Formula	Space group	Case	Theory	Remark	Result
gas-phase formation of SnHCl and AlH2Cl from SnCl2 and AlH3 via ligand exchange	-	-	PW6B95-D3(BJ)//ωB97X-D3(BJ)	not checked against measurements	ΔHr(T = 298 K) -11.0 kJ mol⁻¹
P42/nmc-phase Hf0.5Zr0.5O2 whose cation sites are 6.25% Mg and whose O sites are 3.12% vacant, the vacancies compensating the dopant	-	stress-free, one quasi-random Hf15Zr15Mg2O62 cell	r2SCAN+rVV10	not checked against measurements; the tetragonal cell is distorted, and is tetragonal only on average	⟨ε∞⟩ 4.79
Mg-Sn co-doped wurtzite AlN with 8.33% Mg and 8.33% Sn on the cation sites	-	stress-free, one quasi-random Al40Mg4Sn4N48 cell, single domain	DFT-PBEsol	not checked against measurements	piezoelectric constant e33 1.69 C m⁻²; piezoelectric constant e31 -0.67 C m⁻²; piezoelectric constant e15 -0.38 C m⁻²; e31,f -1.24 C m⁻²
methylated amorphous SiO2 with 2.8 Si-CH3/nm² and 1.4 OH/nm² (model of SiOCH)	-	reaction O-[C4H12NSi]* + HfCl4 → O-HfCl3* + [C4H12NSi]Cl at a full inhibitor layer of bis(dimethylamino)dimethylsilane (bound by SiMe2(NMe2)2 + H* → SiC4H12N* + C2H7N; 0.7 per nm²), 1.45 nm² cell, gas at 10 Pa	transition-state theory on ωB97M-V//r2SCAN+rVV10	not checked against measurements; one patch of a glass that a learned potential made; the slab may have a lower form; with estimated vibrations	log10 of the surface reaction rate constant relative to the adsorbed state, k in s⁻¹, T = 250 °C -3.1
bixbyite In2O3	-	Mo substitutional on In (Mo_In), in its lowest form at each charge	DFT-HSE06	the supercell may bias an open shell's anisotropy; not checked against measurements	formation energy relative to the unstrained crystal at -1.5% hydrostatic volume strain, charge +2, Fermi energy at the valence band edge -38 meV; formation energy relative to the unstrained crystal at +1.5% hydrostatic volume strain, charge +2, Fermi energy at the valence band edge 34 meV; formation energy shift for q = +2 at EF = EV under -2% in-plane biaxial strain on (001), energetically preferred orientation -14 meV; formation energy shift for q = +2 at EF = EV under +2% in-plane biaxial strain on (001), energetically preferred orientation 49 meV; change in defect formation energy at -1% strain under uniaxial stress along [110] for charge state +2, most favorable orientation, Fermi level at the VBM -9 meV; change in defect formation energy at +1% strain under uniaxial stress along [110] for charge state +2, most favorable orientation, Fermi level at the VBM -11 meV
the reaction C2H5* → C2H4* + H* on Ni-terminated δ-Ni2Si(100) (axes b < a < c)	-	-	rev-vdW-DF2	not checked against measurements	surface reaction energy ΔE, each adsorbate in its own cell -0.16 eV
dissociative electron capture by gaseous HfOBr to give HfO + Br⁻	-	-	CCSD(T)//ωB97X-D3(BJ)	not checked against measurements	thermochemical threshold at 0 K 0.19 eV
reaction SiI2(g) + e⁻ → SiI⁺(g) + I⁻(g) + e⁻	-	-	B2GP-PLYP-D3(BJ)//ωB97X-D3(BJ)	not checked against measurements	thermochemical threshold at 0 K 7.08 eV
gas-phase dissociation Si(iBu)Cl3 → SiCl3 + iBu	-	-	B2GP-PLYP-D3(BJ)//ωB97X-D3(BJ)	not checked against measurements	ΔE_diss(0 K) 3.84 eV
the reaction CH2CHCHCH2O* → CH2CHCHCH2* + O* on Rh(111)	-	-	optB88-vdW//rev-vdW-DF2	the same calculation in rev-vdW-DF2 missed its lab check	forward barrier Ea,fwd, referenced to the adsorbed reactant 0.67 eV
amorphous InGaZnO_x (In/Ga/Zn molar ratio 1/1/4)	-	O atom (neighbours Ga at 1.83 Å (which has 4 O), Zn at 1.93 Å (4 O), In at 2.22 Å (6 O)), defect-free, quenched sample 4, 1 eV broadening, energy scale calibrated to ZnO's measured peak	LAK with a full core hole on r2SCAN geometries	not checked against measurements; a learned potential made the glass	O K-edge XANES peak height (absolute cross section, peak 1 of 4) 0.86 Mb; O K-edge XANES peak height (absolute cross section, 2nd of 4 peaks) 0.91 Mb; O K-edge XANES intensity at the top of peak 3 of 4 (as a cross section) 0.68 Mb; cross section at the 4th of 4 maxima in the O K-edge XANES 0.36 Mb
cubic Ag	Fm-3m	S adatom on the (111) surface, unreconstructed, with the B step (close-packed, with a triangular microfacet), on the vicinal (332) surface with terraces 13.2 Å wide, one S per 8.6 Å of step, with S at the step, bonded to 2 Ag of the step's edge	DFT-PBEsol	not checked against measurements; on a coarse k-mesh; may be a saddle	site energy referenced to the most favourable position at the step 0.74 eV
gaseous Rh(CO)3(NO)⁻	-	doublet, anion of: tricarbonyl(nitrosyl)rhodium	ωB97X-D3(BJ)	-	Hirshfeld spin pop. per CO ligand (max) 0.06; Hirshfeld spin population on the nitrosyl ligand 0.98
β-N4Si3	P63/m	pair made of a P substitutional on Si and a C substitutional on N (P_Si–C_N), charge -1, spin 1/2, on the N site with 3 Si at a mean 1.74 Å, about Cs symmetry, nucleus: Si with 4 N at 1.71 to 1.75 Å, 2.91 Å from the atom with the most spin, mean of 2 alike	PBEsol on HSE06 geometries	this charge is never the stable one	Voronoi atomic spin population ρ 0.012 electrons
gas-phase negative ion formation via e⁻ + SiCl(OSiH3) → Si(OSiH3)⁻ + Cl	-	-	r2SCAN-D4//ωB97X-D3(BJ)	not checked against measurements	thermochemical threshold at 0 K 3.68 eV
O vacancy near the interface of nitrided SiO2 on Si(001)	-	1.2 Å into the amorphous SiO2 from interface 1, total charge 0, reaction: Si-Si + H2 → Si-H + H-Si	HSE06 + transition-state theory with a kT/h prefactor	one path at one site in one model; not checked against measurements	log10 of the ZPE-corrected forward rate constant in s⁻¹ at 125 °C -17.8; log10 of the ZPE-corrected forward rate constant in s⁻¹ at 400 °C -5.0; log10 of the ZPE-corrected reverse rate constant in s⁻¹ at 125 °C -13.4; log10 of the ZPE-corrected reverse rate constant in s⁻¹ at 400 °C -2.4